{"formula": "three-coordinate F next to Sn in the HfO₂ layer of a HfO₂ (5 nm)/SiO₂ (3.4 nm) gate stack", "xc": "DFT-HSE06", "binding energy [eV]": 0.0297}